When CaZnW2O8 (space group I-4) is calculated with PET-OMAD-S (machine-learned potential) (remark: doubtful: the cell and its end members may not have kept one structure), the enthalpy of mixing ΔH_mix from the I41/a end members CaWO4 and ZnWO4 is 31.38 meV atom⁻¹.